Computed values

At the r2SCAN meta-GGA level, the (100) surface of Sr2MgReO6 (space group I4/m) (ending in O over O) shows a work function of 3.8 eV. According to r2SCAN meta-GGA, the (110) face of tetragonal TbCr$_4$Al$_8$ (space group I4/mmm) (terminated by 2 Al over 2 Al and TbCr$_2$) has a work function of 4.5 eV. According to r2SCAN meta-GGA, the (11$\bar{2}$0) face of hexagonal MgCr$_6$P$_4$ (space group P$\bar{6}$m2) (terminated by P over 2 Cr) has a work function of 4.1 eV. According to r2SCAN meta-GGA, the (100) face of tetragonal SrRhGe$_3$ (space group I4mm) (terminated by SrRhGe$_3$ over SrRhGe$_3$) has a work function of 3.8 eV. According to r2SCAN meta-GGA, the (111) face of spinel CuCr$_2$Se$_4$ (terminated by Cu over 3 Se) has a work function of 5.8 eV. At the r2SCAN meta-GGA level, the (011) face of orthorhombic Y$_4$PdAu$_3$ (space group Pmm2) (terminated by Au over Y, Y, Au and Pd) shows a work function of 3.2 eV. According to r2SCAN meta-GGA, the (001) surface of Hf3Fe2Si3 (space group Cmcm) (ending in HfSi over Hf) has a work function of 3.9 eV. At the r2SCAN meta-GGA level, the (0001) face of ζ′-Ag$_2$Ga (terminated by Ag$_3$Ga$_2$ over Ag$_3$Ga) shows a work function of 4.2 eV. At the r2SCAN meta-GGA level, the (111) face of cubic Y$_3$InC (space group Pm$\bar{3}$m) (terminated by Y$_3$In over C) shows a work function of 3.7 eV. According to r2SCAN meta-GGA, the (010) face of orthorhombic PrCuGe$_2$ (space group Cmcm) (terminated by Cu over 2 Ge) has a work function of 4.4 eV. According to r2SCAN meta-GGA, the (0001) face of hexagonal Nb$_3$VSe$_6$ (space group P6$_3$22) (terminated by 3 Se over 3 Nb) has a work function of 5.7 eV. At the r2SCAN meta-GGA level, the (20-1) surface of MnIr2 (space group Cm) (ending in Mn2Ir over 3 Ir) shows a work function of 5.0 eV.